DFT results

At the PBEsol+DMFT level, BiSn<sub>2</sub>Pd<sub>9</sub> (space group P4/mmm) shows a long-time d-shell moment in the paramagnet (maximum over sites) of 0.018 Bohr magnetons and a largest instantaneous d-electron local moment of 0.673 Bohr magnetons.

According to PBEsol+DMFT, substitutional scandium on the chromium site (ScCr) in NbCrBa<sub>2</sub>O<sub>6</sub> (space group Fm-3m) (1 in every 4 substituted) (remark: not the ground state) has a long-time d-shell moment in the paramagnet (maximum over sites) of 2.913 Bohr magnetons and a largest instantaneous d-electron local moment of 3.066 Bohr magnetons.

According to PBEsol+DMFT, the (100) surface of RhCo5Ni2 (space group Pmmn) (4.0 Å film) has a long-time d-shell moment in the paramagnet (maximum over sites) of 1.212 Bohr magnetons, a largest instantaneous d-electron local moment of 1.756 Bohr magnetons and a quasiparticle mass enhancement of 2.763.

At the PBEsol+DMFT level, the (001) surface of CoPdNi (space group C2/m) (10.1 Å film) shows a long-time d-shell moment in the paramagnet (maximum over sites) of 1.738 Bohr magnetons and a largest instantaneous d-electron local moment of 1.935 Bohr magnetons.

At the PBEsol+DMFT level, substitutional zirconium on the titanium site (ZrTi) (next to 2 Al, 12 Co and 2 Ti) in AlCo<sub>8</sub>TaTi<sub>2</sub> (space group Pmm2) (1 in every 4 substituted) shows a long-time d-shell moment in the paramagnet (maximum over sites) of 0.325 Bohr magnetons and a largest instantaneous d-electron local moment of 1.629 Bohr magnetons.

According to PBEsol+DMFT, substitutional niobium on the hafnium site (NbHf) (site 1 of 2) in TiHf<sub>2</sub>Pb<sub>3</sub>O<sub>9</sub> (space group P3m1) (1 in every 4 substituted) has a long-time d-shell moment in the paramagnet (maximum over sites) of 0.166 Bohr magnetons and a largest instantaneous d-electron local moment of 1.351 Bohr magnetons.

According to PBEsol+DMFT, cobalt on a lattice site (CoFe) in fcc Fe (space group Fm-3m) (6.25% Co doping) has a long-time d-shell moment in the paramagnet (maximum over sites) of 1.631 Bohr magnetons and a largest instantaneous d-electron local moment of 2.344 Bohr magnetons.

At the PBEsol+DMFT level, Hf substituting for Zr (14-fold site) in Zr6TiBi2 (space group P-62m) (16.7% Hf) shows a long-time d-shell moment in the paramagnet (maximum over sites) of 0.115 Bohr magnetons and a largest instantaneous d-electron local moment of 1.643 Bohr magnetons.

At the PBEsol+DMFT level, Al<sub>5</sub>CuCo (space group R3m) shows a long-time d-shell moment in the paramagnet (maximum over sites) of 0.334 Bohr magnetons, a largest instantaneous d-electron local moment of 1.389 Bohr magnetons and a quasiparticle mass enhancement of 1.424.

According to PBEsol+DMFT, a neutral cobalt vacancy (Vac<sub>Co</sub>) (site 1 of 3) in Co<sub>5</sub>V<sub>3</sub> (space group Cmmm) (supercell size: 32 atoms) has a long-time d-shell moment in the paramagnet (maximum over sites) of 0.361 Bohr magnetons and a largest instantaneous d-electron local moment of 1.892 Bohr magnetons.

At the PBEsol+DMFT level, a (101) surface slab of Co<sub>2</sub>BaSi<sub>2</sub> (film thickness ~11 Å, plane indexed on the ordered lattice, Pb replacing the outermost Si atoms) shows a long-time d-shell moment in the paramagnet (maximum over sites) of 0.406 Bohr magnetons, a largest instantaneous d-electron local moment of 1.434 Bohr magnetons and a quasiparticle mass enhancement of 1.444.

At the PBEsol+DMFT level, substitutional tantalum on the magnesium site (TaMg) in geikielite (TiMgO<sub>3</sub>) (space group R-3) (1 in every 14 substituted) shows a long-time d-shell moment in the paramagnet (maximum over sites) of 0.858 Bohr magnetons and a largest instantaneous d-electron local moment of 1.382 Bohr magnetons.